First-principles data

At the r2SCAN level, Ta substituting for W in ZrW4O12 in I4/mmm (1 in 8) shows a lattice parameter a of 7.636 Å, a lattice constant c of 7.325 Å, an average nearest-neighbor distance at the 6-coordinate dopant site of 1.975 Å and a relative variation of the volume per atom of 0.355 %. According to MACE-MPA-0 (machine-learned potential), the (010) surface of Sc4BBr3Cl2 in C2/m (5.4 Å film) has a specific surface energy of 0.75 J m⁻². At the PBEsol+DMFT level, a (11-20) slab of ruthenium trioxide in P6322 (4.7 Å thin film) shows a maximum long-time d-shell magnetic moment in the paramagnetic phase of 0.272 μ_B, a largest unscreened (instantaneous) d-shell local moment of 1.650 μ_B and a quasiparticle mass enhancement of 1.206. At the r²SCAN+D4 level, a N dopant on an O site (5-fold site) in lithium sodium carbonate in P-62m (1 of 18 replaced) shows a substitution energy of 4.37 eV. At the PET-MAD-S 1.6+D3(BJ) (machine-learned potential) level, Li10Ga2SeS7 in P-1 (middle dopant–dopant configuration) shows an energy change ΔE on forming the pair from isolated defects of -0.011 eV. At the PBEsol level, Rh3S8 in R-3 shows a DOS within ~0.4 eV of E_F of 0.360 states/eV per atom. According to LDA, a (010) slab of YNbN2 in Pnma (4.9 Å thin film) (remark: doubtful: it includes the strain energy of another functional's geometry) has a specific surface energy of 2.52 J m⁻². At the PBEsol level, a (11-20) film of ScTlGeCl6 (about 10 Å thick (on the ordered crystal's own axes), with I for the outermost Cl) shows an E_vac − E_CBM of 3.72 eV. According to r2SCAN, a (110) slab of MgHgS2 in Pmc21 (10.6 Å thin film) has a VBM depth below vacuum of 6.31 eV. According to r2SCAN, Cs2SrZn2S4 in C2/m has an electron effective mass m* of 0.31 m_0. At the optB88-vdW level, Ta2Si3C5 in Cm shows a computed bandgap energy of 0.00 eV. At the r2SCAN level, a neutral P interstitial in Ga4P3Sb in P3m1 (32-atom cell, from the pure elements) (remark: doubtful) shows a defect formation energy of 2.76 eV.